{"formula": "bilayer of PtSSe (S-Pt-Se from the bottom) on H-MoTe2 in AbA CaB stacking", "case": "sites labeled bottom to top, uppercase for anions and lowercase for cations, strained to the same lattice parameter", "xc": "rev-vdW-DF2", "remark": "not checked against measurements; sensitive to the choice of valence shells", "E − E(AbA BcA) [meV per unit cell]": 23.95, "distance from the top atomic plane of the lower layer to the bottom atomic plane of the upper layer [angstrom]": 3.080}
{"formula": "parallel bilayer of MgCl2 on H-MoTe2 with its upper layer shifted 5/6 of the cell's long diagonal from AbA AbC stacking", "case": "sites lettered from the bottom, anions in capitals, strained to a common lattice, AbA BcA is at 1/3", "xc": "r2SCAN+rVV10", "remark": "not checked against measurements", "E − E(AbA BcA) [meV per unit cell]": 33.06, "distance from the top atomic plane of the lower layer to the bottom atomic plane of the upper layer [angstrom]": 3.781, "potential step (top vacuum minus bottom vacuum) [mV]": 113.2}